Simulation summary

## K4I2O9 (P63/mmc, #194)
DFT-r2SCAN results
bulk modulus: 34 GPa

## Ba3TiO5 (I4/mcm)
DFT-r2SCAN results
bulk modulus: 75 GPa

## Hf-Ir compound Hf2Ir (Fd-3m, #227)
DFT-r2SCAN results
bulk modulus: 166 GPa

## NASICON-type AgSn2(PO4)3
DFT-r2SCAN results
bulk modulus: 138 GPa